Calculated properties

Al6PAs2Sb3 (No. 156), (0001) in-plane biaxial strain of +1.5%, no out-of-plane cell relaxation | M05 | calculated minimum direct energy gap 1.503 eV
ZrGeO4 (No. 65), P = 2 GPa | DFT-HSE06 | calculated minimum direct energy gap 3.168 eV
SrAgP (No. 194) | HSEsol | calculated minimum direct energy gap 0.842 eV
LiI (No. 164), +1% strain along [1-100], no Poisson relaxation | HSE06+D3 | calculated minimum direct energy gap 5.189 eV | total energy per atom referenced to zero strain 0.185 meV atom⁻¹ | uniaxial stress (+ tensile, − compressive) 0.205 GPa; vs experiment: unstrained LiI (NaCl structure, Fm-3m): band gap 6.1 eV
zinc-blende AlP, uniaxial [110] strain of -1% | AM05 | calculated minimum direct energy gap 3.196 eV; vs experiment: unstrained AlP (zincblende, F-43m): smallest direct gap 3.58 eV (300 K)
CsRbAg2Se2 (P4mm) | DFT (LDA) | calculated minimum direct energy gap 0.590 eV
GaAl2P2As (No. 119) | LDA (VWN) | calculated minimum direct energy gap 1.571 eV
Al3PAs2 (No. 119), under biaxial strain of -0.8% in the (110) plane | DFT-HSE06 | calculated minimum direct energy gap 2.484 eV | total energy per atom referenced to zero strain 1.162 meV atom⁻¹ | ⟨σ_∥⟩ (tension positive) -1.036 GPa
LaYO3 (No. 164), +2% strain along [0001], no Poisson relaxation | DD-r²SCANH | calculated minimum direct energy gap 6.330 eV
S (Cmcm) | rVV10 | calculated minimum direct energy gap 0.849 eV
HfSe2Br2 (No. 12) | GW (G0W0 from PBEsol) | calculated minimum direct energy gap 2.386 eV
tetragonal PbTiO3 (P4mm), +1.5% uniaxial strain along [110], other dimensions held | DD-RSH-CAM | calculated minimum direct energy gap 4.381 eV
Li3AlGa2O6 (P-31m) | DFT-r2SCAN | calculated minimum direct energy gap 5.652 eV
CsNO3 (Pmmn), +2% biaxial strain in the (100) plane | r²SCAN0 | calculated minimum direct energy gap 6.337 eV
Zr3N4 (No. 12) | MGGAC | calculated minimum direct energy gap 1.340 eV; vs experiment: Zr3N4 (cubic (c-Zr3N4), I-43d): band gap 1.6 eV
KLi2CuO2 (No. 139) | DFT-r2SCAN | calculated minimum direct energy gap 3.285 eV
Al2PAs (P21/m) | evGW0@r²SCAN | calculated minimum direct energy gap 1.008 eV
Ga3AlN2P2 (No. 8), uniaxial [010] strain of -0.75% | DFT-HSE06 | calculated minimum direct energy gap 0.900 eV | total energy per atom referenced to zero strain 0.538 meV atom⁻¹ | uniaxial stress (+ tensile, − compressive) -1.536 GPa
In2BAs2Sb (No. 44) | HISS+SOC | calculated minimum direct energy gap 0.961 eV
cubic CdSe (No. 216) | PBEsol+SOC | calculated minimum direct energy gap 0.296 eV; vs experiment: band gap 1.7 eV (zincblende, 300 K)
Mg2Cd3S5 (No. 160), P = 0.5 GPa | DFT (LDA) | calculated minimum direct energy gap 1.740 eV
CdIn2SnO6 (No. 146), uniaxial [1-100] strain of +3% | DFT-HSE06 | calculated minimum direct energy gap 2.517 eV
Al8P4As3Sb (No. 156) | DFT-HSE06 | calculated minimum direct energy gap 1.193 eV
Sr4Po3S (No. 221) | MGGAC | calculated minimum direct energy gap 2.517 eV
NaLi2BiBr6 (No. 148), under biaxial strain of +0.75% in the (0001) plane | DFT-PBEsol | calculated minimum direct energy gap 3.432 eV
RbKSb2S4 (No. 5), under biaxial strain of +1.6% in the (001) plane | DD-RSH-CAM | calculated minimum direct energy gap 3.174 eV
Cs2Li4Br5Cl (No. 121), applied [100]–[001] shear of +3.6% | DFT-HSE06 | calculated minimum direct energy gap 5.868 eV
Al2NP (No. 31), (001) in-plane biaxial strain of +3%, no out-of-plane cell relaxation | DFT-PBEsol (remark: doubtful: the gap is so narrow that the bands may be crossed or inverted) | calculated minimum direct energy gap 0.023 eV
ScAgSe2 (R3m), +3% uniaxial strain along [0001] | N12-SX | calculated minimum direct energy gap 2.059 eV
Sr3PbO4 (No. 38), under biaxial strain of +3% in the (100) plane | HISS | calculated minimum direct energy gap 3.152 eV
BaSi6N8O (No. 44), under biaxial strain of -3.6% in the (001) plane | DFT-HSE06 | calculated minimum direct energy gap 5.816 eV
Cd2Zn4Se3Te3 (No. 156) | PBE0 | calculated minimum direct energy gap 1.573 eV